Computed values

PBEsol predicts that orthorhombic Mg3O4V in Cmmm, #65 has an isotropic shear modulus μ (Hill approximation) of 121.8 GPa, a Young's modulus (Voigt–Reuss–Hill average) of 295.5 GPa, a Voigt-Reuss-Hill Poisson ratio ν_VRH of 0.213, a v_L (polycrystal) of 8.954 km/s, a S-wave velocity of the polycrystalline material of 5.406 km/s and a Debye temperature derived from elastic moduli of 844.4 K.

PBEsol predicts that V4ZrC4 in I4/m has a mean atomic volume of 10.5 Å³ per atom.

AM05 gives tetragonal CrPd6Zn in P4/mmm, #123 (spins parallel) a highest spin magnetic moment among all atomic sites of 2.348 μ_B.

r2SCAN predicts that rhombohedral ordered MgZr0.5Ti0.5O3 in R3, #146 (+2.4% biaxial strain in the (11-20) plane) (remark: doubtful) has an average electron effective mass of 3.91 m₀.

PET-MAD-S 1.6 (machine-learned potential) gives orthorhombic Pt3Ta2 in Cmcm, #63 a heat of formation of -0.70 eV/atom.

MACE-MPA-0 (machine-learned potential) gives rhombohedral Co4FeGa3 in R-3m, #166 (-3% biaxial strain in the (0001) plane) an energy difference ΔE with respect to the unstrained lattice of 29.04 meV/atom and a mean in-plane stress (negative in compression) of -13.62 GPa.

PET-OMat-S (machine-learned potential) predicts that EuPd5 in P6/mmm (-0.5% biaxial strain in the (0001) plane) has an energy difference ΔE with respect to the unstrained lattice of 0.558 meV/atom and a mean in-plane stress (negative in compression) of -0.959 GPa.

r2SCAN+rVV10 gives monoclinic ReTa4Te10 in Cm, #8 (-1% biaxial strain in the (001) plane) a distance from Re to its farthest first-shell neighbor of 2.720 Å and a lattice strain Δd/d_0 of the (001) planes of 0.859 %.